Calculated properties

crystal, case, theory, remark, electric dipole moment [D]
gaseous RhH(CH3O)(hfac)(CO)2, hfac: hexafluoroacetylacetonate, ωB97X-D3(BJ), "a species has a lower, rearranged form", 3.84
gaseous SiCl3(hmds), name: (bis(trimethylsilyl)amino)trichlorosilane, ωB97M-V without VV10//ωB97X-D3(BJ), -, 2.72